Computed values

[r2SCAN+rVV10] LiAlP2S6 (C2/c): calculated minimum direct energy gap = 3.21 eV
[r2SCAN+rVV10] AgPtTe4 (P-3m1): average volume per atom = 25.1 A^3/atom
[r2SCAN] PN2H (phospham) (C2, no. 5): ΔHf = -0.37 eV atom⁻¹
[r2SCAN] GdNi2Be3 (P6/mmm): bulk elastic modulus = 125 GPa